| Formula | Space group | Method | Remark | Energy of mixing ΔE_mix (reference states: SrAg2Al2 and CaAg2Al2, both in space group P4/nmm) [meV/atom] |
|---|---|---|---|---|
| SrCa3Ag8Al8 | I4mm | BEEF-vdW | doubtful: it includes the strain energy of another functional's geometry | 0.804 |